Calculated properties

Task: estimate the PBEsol result for the step edge parallel to [001] between (110) terraces of cubic copper [Fm-3m, cubic] (obtained from the unreconstructed stepped (430) surface with single-layer steps and 8.8 Å terraces) (remark: rough, as it depends on the slab's thickness; such dipoles came out smaller than the few measured ones).
Answer: electric dipole moment of one repeat length of step (positive for work function change ΔΦ < 0) 0.023 D